DFT results

orthorhombic CaLaPdCu (space group Amm2), Y dopant on a La site (Y_La), substitution level 1/6; PET-MAD-S 1.6 (machine-learned potential); ΔE_sub -0.05 eV
trigonal Ba₂NiF₆ (space group P3̄m1), (0001) facet, 9.0 Å thick film; HSE06; average nearest-neighbor distance 2.155 Å; distance between the top and bottom atomic planes of the slab 6.647 Å; minimum interatomic distance 1.975 Å